the gas-phase dissociative ionization e⁻ + CBr2I → CBr2 + I⁺ + 2 e⁻ was studied in PBE0-D3(BJ)//ωB97X-D3(BJ) (remark: not checked against measurements), where its minimum energy thermochemically required for the reaction at 0 K equals 12.30 eV.
the gas-phase dissociative electron attachment e⁻ + HtBu-amd → (CH3)3CNHC(CH2)NC(CH3)3 + H⁻ (parent molecule: N,N'-di-tert-butylacetamidine) was studied in r2SCAN-D4//ωB97X-D3(BJ) (remark: not checked against measurements), where its minimum energy thermochemically required for the reaction at 0 K equals 3.17 eV.
Within ωB97M-V//ωB97X-D3(BJ), the gas-phase dissociative ionization e⁻ + Co(C2Me2)(CO)(NO) → Co(CO)(NO)⁺ + MeC≡CMe + 2 e⁻ (C2Me2: 2-butyne) (remark: not checked against measurements; spin-contaminated) is found to have a minimum energy thermochemically required for the reaction at 0 K of 8.73 eV.
the gas-phase ion-pair formation e⁻ + Ir(acac)2 → Ir(acac)⁺ + acac⁻ + e⁻ (acac: acetylacetonato) was studied in B2GP-PLYP-D3(BJ)//ωB97X-D3(BJ) (remark: not checked against measurements), where its minimum energy thermochemically required for the reaction at 0 K equals 9.27 eV.
the gas-phase dissociative ionization e⁻ + ZrClBr3 → ZrClBr2⁺ + Br + 2 e⁻ was studied in ωB97M-V//ωB97X-D3(BJ) (remark: not checked against measurements), where its minimum energy thermochemically required for the reaction at 0 K equals 11.86 eV.
Within CCSD(T)//ωB97X-D3(BJ), dissociative ionization of gas-phase BFCl by electron impact to give BF⁺ + Cl + 2e⁻ (remark: not checked against measurements) is found to have a minimum energy thermochemically required for the reaction at 0 K of 13.81 eV.
the gas-phase dissociative ionization e⁻ + BMe2(OH2) → BMe2⁺ + H2O + 2 e⁻ was studied in ωB97M-V//ωB97X-D3(BJ) (remark: not checked against measurements), where its minimum energy thermochemically required for the reaction at 0 K equals 6.06 eV.
Within ωB97M-V//ωB97X-D3(BJ), the polar dissociation of an isolated BCl<sub>2</sub> molecule to BCl⁺ and Cl⁻ by electron impact (remark: not checked against measurements) is found to have a minimum energy thermochemically required for the reaction at 0 K of 9.73 eV.
the gas-phase ion-pair formation e⁻ + InH3(PH3) → InH3⁻ + PH3⁺ + e⁻ was studied in PBE0-D3(BJ)//ωB97X-D3(BJ) (remark: not checked against measurements), where its minimum energy thermochemically required for the reaction at 0 K equals 9.57 eV.
the gas-phase electron-impact dissociative ionization GaH<sub>2</sub>(OH<sub>2</sub>) + e⁻ → H⁺ + GaH(OH<sub>2</sub>) + 2e⁻ was studied in CCSD(T)//ωB97X-D3(BJ) (remark: not checked against measurements), where its minimum energy thermochemically required for the reaction at 0 K equals 15.38 eV.
the gas-phase ion-pair formation e⁻ + Ta(NEtMe) → Ta⁻ + NEtMe⁺ (rearranged) + e⁻ was studied in CCSD(T)//ωB97X-D3(BJ) (remark: not checked against measurements; an atom's spin-orbit lowering may be too small), where its minimum energy thermochemically required for the reaction at 0 K equals 8.78 eV.
Within CCSD(T)//ωB97X-D3(BJ), the electron-impact fragmentation of S(OH)<sub>2</sub> gas into the positive ion S(OH)⁺ and the negative ion OH⁻ (remark: not checked against measurements) is found to have a minimum energy thermochemically required for the reaction at 0 K of 10.78 eV.
the gas-phase ion-pair formation e⁻ + AsEt3 → AsEt2⁻ + C2H5⁺ + e⁻ was studied in CCSD(T)//ωB97X-D3(BJ) (remark: not checked against measurements), where its minimum energy thermochemically required for the reaction at 0 K equals 9.87 eV.
dissociative ionization of gas-phase SbClBr<sub>2</sub> by electron impact to give SbClBr⁺ + Br + 2e⁻ was studied in CCSD(T)//ωB97X-D3(BJ) (remark: not checked against measurements), where its minimum energy thermochemically required for the reaction at 0 K equals 10.91 eV.
Within B2GP-PLYP-D3(BJ)//ωB97X-D3(BJ), the gas-phase electron-impact dissociative ionization BCl<sub>2</sub>(NSi<sub>2</sub>H<sub>6</sub>) + e⁻ → Cl⁺ + BCl(NSi<sub>2</sub>H<sub>6</sub>) + 2e⁻ (remark: not checked against measurements) is found to have a minimum energy thermochemically required for the reaction at 0 K of 17.94 eV.
the gas-phase dissociative electron attachment e⁻ + Si(NMe2)3(OiPr) → Si(NMe2)2(OiPr)⁻ + NMe2 was studied in ωB97M-V//ωB97X-D3(BJ) (remark: not checked against measurements), where its minimum energy thermochemically required for the reaction at 0 K equals 3.11 eV.